According to SOGGA, tetragonal Li2MnCl4 (space group No. 121) (+2.4% equibiaxial strain in (001)) has a maximum site-projected spin moment of 4.330 Bohr magnetons, a magnetocrystalline anisotropy K per atom (K > 0 for an easy axis) of -0.002 meV per atom, a volumetric magnetocrystalline anisotropy K_mc (positive for easy axis, negative for easy plane) of -0.011 MJ/m³, an element-resolved orbital moment for the most magnetic element of 0.003 Bohr magnetons, a strain energy per atom of 0.557 meV per atom and a mean biaxial stress (tension positive) of 0.197 GPa.

According to DFT-r2SCAN, MnTiF6 (space group Fm-3m) (-0.5% biaxial strain in the (111) plane) has a maximum site-projected spin moment of 4.487 Bohr magnetons.

At the DFT-HSE06 level, hexagonal Gd2O3 (space group P-3m1) (+1.5% biaxial strain in the (10-10) plane) shows a maximum site-projected spin moment of 6.845 Bohr magnetons.

According to DFT-PBEsol, rhombohedral AcCuF6 (space group No. 166) (remark: not the ground state) has a maximum site-projected spin moment of 1.070 Bohr magnetons.